compound  system  method  distance from the Ta atom to its nearest neighbour, F (charge 0) [Å]  displacement of the Ta atom from the lattice site (charge 0) [Å]
rutile MgF₂  Ta on the Mg site (Ta_Mg)  HSE06  2.13  0.01